DFT results

Within r²SCAN, a (010)-oriented surface of In<sub>4</sub>AuPdSr<sub>2</sub> (Amm2) (6.8 Å thick layer) is found to have a work function of 3.38 eV. Within PBEsol, a (100)-oriented surface of Cu<sub>3</sub>Zr<sub>4</sub> (I4/mmm) (8.0 Å thick layer) is found to have a work function of 3.54 eV. A (110)-oriented film of Ag<sub>5</sub>Zr<sub>3</sub> (t ≈ 7 Å, outermost Ag atoms replaced with Zn) was studied in PBEsol, where its work function equals 4.03 eV. Within BEEF-vdW, a (010)-oriented surface of Cu<sub>5</sub>Ag (Cmmm) (10.9 Å thick layer) is found to have a work function of 4.71 eV. Within HSE06, the (110) surface of YScIrNi (F-43m) (11.6 Å film) is found to have a work function of 3.51 eV. Within PBEsol, the (11-20) surface of Ba2PtNi (R3m) (6.5 Å film) is found to have a work function of 2.54 eV. Within r2SCAN+SOC, a (110)-oriented surface of Mo<sub>5</sub>V<sub>4</sub> (I4/mmm) (6.5 Å thick layer) is found to have a work function of 4.74 eV. The (10-10) surface of PtB (P-3m1) (8.0 Å film) was studied in PBEsol, where its work function equals 5.38 eV. Within BEEF-vdW, a (100)-oriented surface of TaB<sub>2</sub> (I4<sub>1</sub>/amd) (4.8 Å thick layer) is found to have a work function of 5.38 eV. Measurements on TaB2 (P6/mmm) find a work function of 4.06 eV (extrapolated to 0 K from linear high-temperature dependence). A (110)-oriented film of CuAg<sub>2</sub>Mg (t ≈ 11 Å, outermost Ag atoms replaced with Cd) was studied in LDA (remark: doubtful), where its work function equals 4.14 eV. The (100) surface of Ag5Zn2Ga4 (C2/m) (9.2 Å film) was studied in r²SCAN, where its work function equals 4.55 eV. Within HSE06, a (100)-oriented surface of Ir<sub>2</sub>TiCaGe (I-4m2) (4.0 Å thick layer) is found to have a work function of 3.41 eV.